Computed values

crystal; symmetry; system; functional; remark; result
ScRe2O6; P21/c; r2SCAN structure, axes b < c < a; LAK; -; ρλ (constant λ, from direction-averaged σ) 27.3 ×10⁻¹⁶ Ω m²
polar o-ZrO2 with 3.12% of the cations replaced by Ni and 1.56% of the O sites left vacant as compensation; -; stress-free, one quasi-random Zr31NiO63 cell, uniform polarization reversal through the tetragonal structure; r2SCAN+rVV10; -; "average anion displacement during polarization switching, measured against the cations 0.539 Å; effective charge per anion over the polarisation reversal path -1.97 e"
single Ru atom on S-deficient freestanding monolayer 1H-TaS2, one S atom removed from the top surface; -; -; RPBE on rev-vdW-DF2 geometries; not checked against measurements; out-of-plane migration barrier through the layer, starting at the deepest site 2.06 eV
the gas-phase reaction Ir(Me-amd)(CO)2 + NH3 → Ir(NH2)(CO)2 + HMe-amd; -; Me-amd: N,N'-dimethylacetamidinato; transition-state theory on r2SCAN-D4//PBE0-D3(BJ); "not checked against measurements; the saddle lies below the separated products; the reactants first form a complex; the barrier from the reactants' complex may be much higher"; "log10 k_eff (s⁻¹) per molecule at 100 Pa co-reactant pressure and 200 °C -3.9; log10 k_eff (s⁻¹) per molecule at 100 Pa co-reactant pressure and 300 °C -1.7; log10 k_eff (s⁻¹) per molecule at 100 Pa co-reactant pressure and 400 °C -0.1"
an O vacancy holding one H in amorphous Ga-Zn oxide (Ga:Zn = 1:2); -; -; DFT-HSE06; "a learned potential made the glass; not checked against measurements; leaves out levels buried in the valence band; some of its traps are shallow in r2SCAN, and may ionise in a larger cell"; inter-site standard deviation of the occupied defect-state Kohn-Sham eigenvalue, charge -1 0.41 eV
amorphous In-Ga oxide (In:Ga = 3:1); -; O atom (neighbours In at 2.06 Å (which has 4 O), In at 2.09 Å (6 O), Ga at 2.18 Å (5 O), In at 2.22 Å (5 O)), defect-free, quenched sample 2, 1 eV broadening, energy scale calibrated to ZnO's measured peak; LAK with a full core hole on r2SCAN geometries; "not checked against measurements; a learned potential made the glass"; "O K-edge XAS peak cross-section (1st of 3 peaks) 0.95 Mb; peak absorption cross section at the oxygen K edge (2nd peak out of 3) 0.74 Mb; O K-edge absorption cross section at the 3rd of 3 peaks 0.61 Mb"
Ti5Si3; P63/mcm; Zn migration by the vacancy mechanism, on Ti's site, paired with a vacancy of Ti; PBEsol on r2SCAN geometries; "not checked against measurements; activation energies built on it missed their lab check"; "Em along [001] 2.57 eV; upper bound on the 3D migration barrier 2.81 eV"
amorphous InGaZnO4 of low density (5.53 g/cm³); -; "O atom (bonded to 1 In, 1 Ga and 1 Zn; 3.31 Å from the defect) at an O vacancy (charge +2; the missing O was bonded to 3 Ga and 1 Zn; nearest metals Ga at 2.1 Å, Zn at 2.3 Å, Ga at 2.4 Å, Ga at 2.4 Å and Ga at 3.1 Å)"; DFT-r2SCAN; "not checked against measurements; a learned potential made the glass; without the cell's charged background, about 0.2 eV higher per unit of positive charge; with the core hole its sign may differ"; "initial-state oxygen 1s core-electron binding energy minus its mean value in the film without defects 0.28 eV; O 1s binding energy shift in the initial-state approximation, relative to the same atom without the defect 0.52 eV"
H-terminated Si0.5Ge0.5(100)-(2×1) (one H per dimer atom); -; Zr atom (bonded to 4 Cl and H) of intact adsorbed ZrCl4, coverage 0.82 per nm²; r2SCAN on r2SCAN+rVV10 geometries; "one random arrangement of the alloy; less sure, as electrons probably drifted into a level that the hole pulls down"; "Bader charge on Zr in the core-hole state, including the charge of the hole 2.19 e; gain in QTAIM electron population of the adsorbate due to the core hole (exaggerates the charge transfer) 0.29"
wet-etch step in which aqueous F⁻ breaks the Ge-O bond of the GeO2 cluster model Ge(OH)2F-OGe(OH)3; -; 3 further explicit waters, etchant at 1 mol/L, associative path; ωB97M-V/C-PCM//B3LYP-D4; this method missed its lab check; "largest free energy barrier at 25 °C measured from the reactants or any preceding minimum 50.4 kJ mol⁻¹; log10 of the Eyring rate constant per bond (s⁻¹) at 25 °C and 1 M etchant 4.0"
SiF2N(CH3)2 adsorbed on the (110) facet of Mo3Si with Si as the terminating layer; -; -; rev-vdW-DF2; -; "shortest N-Si distance (adsorbate N, surface Si) 1.97 Å; shortest Si-Mo distance (adsorbate Si, surface Mo) 2.49 Å; shortest Si_ads–Si_surf distance 2.75 Å; max. C-N bond length (adsorbate) 1.49 Å; d_N–Si of the adsorbed species 1.91 Å; d_Si–F of the adsorbed species 1.62 Å"
gold; Fm-3m; Pt substituting for Au at an intrinsic stacking fault (ISF) on (111), relative to its site in the bulk; RPBE on rescaled r2SCAN geometries (VASP); not checked against measurements; "E_seg (hexagonal stacking, 1.2 Å from the fault midplane) 0.050 eV; site energy ΔE in a cubic (ABC) stacking environment, 3.6 Å from the central plane of the planar defect 0.021 eV; site energy ΔE in a cubic (ABC) stacking environment, 6.0 Å from the central plane of the planar defect 0.003 eV"
clean Si(111)-2×2 with adatoms; -; "reaction Ga(CH3)3(g) → Ga(CH3)2* + CH3* (dissociative adsorption; Ga(CH3)2 goes to the Si rest atom and CH3 to the Si adatom) at an adatom and the nearest rest atom (bare Si and bare Si), 1.54 nm² cell"; transition-state theory on rev-vdW-DF2//r2SCAN+rVV10; r2SCAN+rVV10 missed its lab check on barriers; "log10 of the rate constant (s⁻¹) for reaction from the adsorbed state at 400 °C 11.4; log10 of the rate constant (s⁻¹) for reaction from the adsorbed state at 600 °C 11.7; log10 of the rate constant (s⁻¹) for reaction from the adsorbed state at 800 °C 11.9; log10 of the rate constant (s⁻¹) for reaction from the adsorbed state at 1000 °C 12.1"
C14 Laves phase LuOs2; -; r2SCAN structure; r2SCAN+SOC + Boltzmann transport with a constant mean free path; not checked against measurements; "three-axis average of the transverse orbital MR at a field-mean free path product of 100 T nm 1.5 %; three-axis average of the transverse orbital MR at a field-mean free path product of 1000 T nm 47 %; longitudinal orbital MR (three-axis average, field × mean free path = 100 T nm) 0.58 %; longitudinal orbital MR (three-axis average, field × mean free path = 1000 T nm) 16 %"
bilayer-stepped 4H-SiC(0001), otherwise H-saturated; -; "reaction CH3Cl(g) → CH3* + Cl* (dissociative adsorption; CH3 goes to the C atom and Cl to the Si atom) at an atom of a step's edge and a top atom bonded to it (bare C and bare Si), 2.62 nm² cell"; RPBE//r2SCAN+rVV10; not checked against measurements; "adsorption energy prior to reaction, negative for binding -0.17 eV; energy of the product relative to the separated reactants -2.68 eV"
amorphous Al2O3 with 7.2 OH per nm²; -; reaction O-H* + TiCl4 → O-TiCl3* + HCl, 1.11 nm² cell, gas at 10 Pa; transition-state theory on HSE06-D3(BJ)//r2SCAN+rVV10; "r2SCAN+rVV10 missed its lab check on sticking probabilities; one patch of a glass that a learned potential made; other bonds change too; the slab has a lower form; with estimated vibrations"; "Arrhenius activation energy of the surface reaction starting from the adsorbed state at 250 °C 0.40 eV; base-10 logarithm of the unimolecular rate constant from the adsorbed state in s⁻¹ at 250 °C 8.2; lg(k_rev/s⁻¹), T = 250 °C 10.3; log10 of the reactive sticking coefficient at 250 °C 0.0"
a free-standing (111) film of 2 cation layers cut from polar orthorhombic (Pca21) Hf0.5Zr0.5O2; -; polar axis c, Hf and Zr in alternate planes, bare; r2SCAN+rVV10; "not checked against measurements; includes the effect of the field from its faces' net charge"; "surface excess stress per side of the slab, parallel to the 7.14 Å cell axis (negative if compressive) 3.74 N/m; excess stress per surface transverse to the 7.14 Å cell edge (positive values tensile) 3.55 N/m; magnitude of the excess shear force per unit length per face along the 7.14 Å cell edge 0.13 N/m"
free pair of neutral gallium atoms; -; lowest electronic state found, spin-unrestricted; scalar-relativistic r2SCAN; -; "difference between the numbers of majority- and minority-spin electrons at 1.2 Å 2; difference between the numbers of majority- and minority-spin electrons at 1.3 Å 2; difference between the numbers of majority- and minority-spin electrons at 1.4 Å 2; difference between the numbers of majority- and minority-spin electrons at 1.5 Å 2; difference between the numbers of majority- and minority-spin electrons at 1.6 Å 2; difference between the numbers of majority- and minority-spin electrons at 1.8 Å 2"
interstitial F in amorphous In-Ga-Zn oxide (In:Ga:Zn = 1:1:2); -; charge -1, as a fluoride ion, with F bonded to Zn at 2.05 Å, In at 2.12 Å; DFT-r2SCAN; a learned potential made the glass; "highest defect-mode frequency in the harmonic, fixed-host approximation 427 cm-1; net charge on that F (Bader partitioning) -0.81 e"
Ru(0001), with a full layer of H in fcc hollows; -; reaction SiMe3(NMe2) → SiMe3* + NMe2* (SiMe3(NMe2) = (dimethylamino)trimethylsilane), 1.01 nm² cell, gas at 10 Pa; transition-state theory on r2SCAN+rVV10; "this method missed its lab check on sticking probabilities; another reaction may be faster; with estimated vibrations"; "base-10 logarithm of the Arrhenius A factor for reaction from the adsorbed precursor state in s⁻¹ at 250 °C 12.1; base-10 logarithm of the unimolecular rate constant from the adsorbed state in s⁻¹ at 250 °C -10.3"
splitting of chemisorbed SiBrCH3 into adsorbed SiCH3 and a bromine adatom on Si-terminated NbSi2(10-12); -; -; optB88-vdW//rev-vdW-DF2; not checked against measurements; ΔEr (each adsorbed species calculated separately) -0.85 eV
OH-terminated α-cristobalite SiO2(101) bearing 4.9 single Si–OH groups per square nanometer; -; "surface O atom (bonded to Si, and to Mo of the adsorbate; 0.3 Å below the adsorbate-free surface's top heavy atom) beside the adsorbed product of the step O-SiMe3* + MoO2Cl2 → O-MoO2Cl* + SiMe3Cl (earlier: SiMe3(NMe2) binds at O-H and loses NMe2 as HNMe2), coverage 0.61 per nm²"; HSE06 ΔSCF on r2SCAN+rVV10 geometries; "its lab check passed, but had no case like this; the product may have lower forms"; "O 1s XPS peak position on a binding-energy scale zeroed at the adsorbate-free surface's vacuum level and calibrated with one measured line 537.80 eV; O 1s binding energy shift relative to the substrate peak -0.16 eV"
the reaction Ti(CH3)2Cp2* + H* → Ti(CH3)Cp2* + CH4* on Al-terminated Al3Ti(110); -; -; rev-vdW-DF2; this method puts whole depositions too far uphill; ΔEr (each adsorbed species calculated separately) -0.89 eV
amorphous In-Ga-Zn oxide (In:Ga:Zn = 3:1:2); -; O atom (bonded to 3 In and 1 Zn at 1.92 to 2.28 Å), defect-free, quenched sample 1; HSE06 on r2SCAN geometries; "such values missed their lab check; a learned potential made the glass"; oxygen-17 quadrupolar coupling C_Q -1.74 MHz